layer of atomic F on the stepped Mo(321) surface, F at a coverage of 5.4 × 10¹⁸ atoms m⁻² by rev-vdW-DF2 (remark: this method missed its lab check on pure metals) → mean adsorption energy per F atom (F taken from gaseous HF minus ½ H2, negative if exothermic) -1.93 eV